- TaOF3 [Cmcm]: r2SCAN meta-GGA net magnetic moment 0.0 μB/atom
- ZrSe3 [P21/m]: r²SCAN+rVV10 net magnetic moment 0.0 μB/atom
- K2ZnSiO4 [I-4]: r2SCAN meta-GGA net magnetic moment 0.0 μB/atom
- CaPdF4 [I4/mcm]: r2SCAN meta-GGA net magnetic moment 0.0 μB/atom